Simulation summary

| Crystal | Symmetry | System | Method | Remark | Result |
|---|---|---|---|---|---|
| SiH2Cl(ads) → SiH2(ads) + Cl(ads) on Si-terminated NiSi2(111) | - | - | RPBE//rev-vdW-DF2 | - | E_TS − E_IS, with the adsorbed reactant as initial state 0.77 eV |
| bare W(110) slab | - | reaction [C5H4N]* + Hf(NEtMe)4 → NEtMe* + [C5H4N]Hf(NEtMe)3* (Hf(NEtMe)4 = tetrakis(ethylmethylamido)hafnium) at a full inhibitor layer of pyridine (bound by pyridine → C5H4N* + ½ H2; 4.7 per nm²), 1.48 nm² cell | r2SCAN+rVV10 | not checked against measurements; a structure isn't fully relaxed; from a constrained structure, not a true saddle | energy of the transition state with respect to the separated reactants 5.38 eV; activation barrier from the adsorbed state 6.13 eV |
| SiCl4 adsorption on AlN(0001) covered by OH on 0.75 and H2O on 0.25 of the top Al atoms | - | coverage 1.00 per nm², intact | r2SCAN+rVV10 | partly dissociated, with a bond stretched by over 18%; the slab has an unscreened polarization field; the surface is metastable, as it has a lower form; a bond of the surface opens | Bader net charge on the adsorbed molecule or its fragments 0.10 e; E_vac(after adsorption) − E_vac(before adsorption) 1.11 eV |
| tantalum nitride | P-6m2, #187 | freestanding 1.88-nm-thick (0001)-oriented thin film, 13 atomic layers, both faces Ta-terminated | PBEsol on rescaled r2SCAN geometries | functionals differ widely on its moments | g(E_F), electronic density of states per atom at the Fermi level 0.230 states/(eV atom) |
| surface reaction Al(CH3)3(ads) + MoO2Cl2(ads) → Al(CH3)3Cl(ads) + MoO2Cl(ads) on Mo(111) | - | - | r2SCAN+rVV10//rev-vdW-DF2 | this method puts whole depositions too far uphill | ΔE_r (each adsorbed species calculated separately) 1.13 eV |
| Pt on Ta's site in amorphous Ta50Si20N30 | - | mean over sites | RPBE on r2SCAN geometries | not checked against measurements; a learned potential made the glass; some hops differ from the host atom's; sites were chosen for an easy hop of the host's atom | dopant–vacancy pair binding energy, adjacent Ta vacancy, positive if attractive 0.14 eV; vacancy-assisted diffusion activation energy measured from the Ta self-diffusion value (difference of migration barriers, less the binding to the vacancy) -1.08 eV |
| underdense amorphous InGaZnO4 of density 4.75 g/cm³ | - | Zn atom (bonded to 3 O; to 4 O without the defect; 2.28 Å from the defect) at an O vacancy (charge +2; the missing O was bonded to 1 In and 3 Zn; nearest metals In at 2.0 Å, Zn at 2.0 Å, Zn at 2.3 Å, Zn at 3.1 Å and Zn at 3.2 Å) | DFT-r2SCAN | such values missed their lab check; a learned potential made the glass | electric quadrupole interaction constant C_Q(⁶⁷Zn) 44.2 MHz; asymmetry parameter of the nuclear quadrupole interaction 0.81 |
| a-Ga2O3 | - | Ga atom (bonded to 4 O at 1.86 to 1.88 Å), defect-free, quenched sample 4 | r2SCAN with semicore states | such values missed their lab check; a learned potential made the glass | ⁷¹Ga quadrupolar coupling constant C_Q -21.3 MHz |
| β-silicon nitride | P63/m, #176 | B-C pair (BSi–CN), charge +1, C1 symmetry, local vibrational mode: the 3rd highest of 3, in a phonon gap | DFT-r2SCAN | - | fraction of the mode's kinetic energy localized on the defect's C atom 0.57; mode kinetic energy fraction on N at 1.56 Å from the defect's C 0.20; kinetic energy fraction of the mode localized on a Si neighbor at 1.89 Å from the defect C 0.05; kinetic energy fraction of the mode localized on a Si neighbor at 1.88 Å from the defect C 0.03; angle between the c axis and the displacement of the defect C atom 25 ° |
| gaseous SiF3(OCH2CF3) | - | name: trifluoro(2,2,2-trifluoroethoxy)silane | r2SCAN-D4//ωB97X-D3(BJ) | not checked against measurements | IP_vert 11.90 eV; AIE 10.97 eV |
| fully strained (unrelaxed in-plane) epitaxial Rh layer on Mo(100) | - | - | rev-vdW-DF2 | the same calculation in r2SCAN+rVV10 missed its lab check on wetting | energy cost per film atom of growing monolayer 1 from strain-free bulk metal (negative when wetting is favoured) -0.74 eV; change in surface energy on adding the first monolayer, relative to the bulk metal -1.20 J/m2; cohesive energy per atom of the first monolayer on the substrate, including film–substrate bonding, vs. free atoms (positive = bound) 6.85 eV; energy per film atom to move the first monolayer from on top of the substrate to just below its top layer 1.16 eV |
| gas-phase reaction Si(CH3)2(N(CH3)2)2 + Si(NH2)4 → Si(CH3)2(N(CH3)2)(NHSi(NH2)3) + HN(CH3)2 | - | second reactant: a molecular model of an amino group; surface modeled: silicon nitride | transition-state theory with Eckart tunneling on ωB97M-V//ωB97X-D3(BJ) | not checked against measurements | log₁₀ of the rate coefficient in cm³ molecule⁻¹ s⁻¹ at 100 °C in the high-pressure limit -35.4; log₁₀ of the rate coefficient in cm³ molecule⁻¹ s⁻¹ at 200 °C in the high-pressure limit -31.4; log₁₀ of the rate coefficient in cm³ molecule⁻¹ s⁻¹ at 300 °C in the high-pressure limit -28.8; log₁₀ of the rate coefficient in cm³ molecule⁻¹ s⁻¹ at 400 °C in the high-pressure limit -26.9 |
| Ca2GeIn2Sr | Cmcm, #63 | r2SCAN structure, axes a < b < c | r2SCAN + spin-orbit coupling + Boltzmann transport with a constant mean free path | not checked against measurements | transverse ordinary magnetoresistance Δρ/ρ_0 (three-axis mean, B × mean free path = 100 T·nm) 1.8 %; transverse ordinary magnetoresistance Δρ/ρ_0 (three-axis mean, B × mean free path = 1000 T·nm) 61 %; orbital Δρ/ρ (B ∥ I, three-axis average, Bℓ = 100 T nm) 0.40 %; orbital Δρ/ρ (B ∥ I, three-axis average, Bℓ = 1000 T nm) 12 % |
| amorphous HfO2 film surface with an areal OH density of 6.7/nm² | - | reaction O-[C5H13O2Si]* + Hf(NEtMe)4 → O-Hf(NEtMe)3* + [C5H13O2Si]NEtMe* (Hf(NEtMe)4 = tetrakis(ethylmethylamido)hafnium) at a full inhibitor layer of trimethoxy(propyl)silane (bound by Si(nPr)(OMe)3 + H* → SiC5H13O2* + CH4O; 2.5 per nm²), less one molecule per cell,, 1.19 nm² cell | optB88-vdW//r2SCAN+rVV10 | not checked against measurements; an unconfirmed saddle; one patch of a glass that a learned potential made | energy of the transition state with respect to the separated reactants 0.50 eV |
| the bcc Mo(001) / Ni-terminated CsCl-type NiAl(001) junction | - | listed from the bottom up, matched at 4:5 surface cells, strained by up to 0.8%, each crystal's close-packed rows turned from the last one's by 27° | r2SCAN + Landauer transport | this method missed its lab check on sharp joins of pure metals; an idealized interface; it has moments that may be an artifact | resistance-area product 2.24 fΩ m²; mean probability of electron backscattering into the lower Mo for incidence from that side 74.1 %; R̄ (incident from the upper NiAl) 68.1 %; areal Landauer conductance 0.3178 ×10¹⁵ S/m² |
| Cl-decorated MoS2 single layer, 2.9 Cl adatoms per nm² | - | 1.40 nm² cell | HSE06//r2SCAN+rVV10 | a rebuilt layer, which a real surface needn't reach; this coverage is unstable against its neighbours, or a lower structure was missed | E_v of the slab relative to E_vac -6.62 eV; E_LUMO − E_vac of the slab -5.99 eV |